Simulation summary

According to r2SCAN+rVV10, a surface Mo atom (bonded to O and 10 Mo, and to O of the adsorbate; 1.0 Å below the adsorbate-free surface's top heavy atom) beside intact adsorbed tricarbonyl(1,3-cyclohexadiene)ruthenium on Mo(110), with half a layer of O in threefold hollows (2×1) (coverage 0.89 per nm²) (remark: a bond of the surface opens) has a Mo–O bond length of 2.04 angstrom, a shortest Mo–Mo bond length of 2.57 angstrom, a maximum Mo–Mo bond length of 3.20 angstrom and a Mo(surface)-O(adsorbate) bond distance of 2.16 angstrom.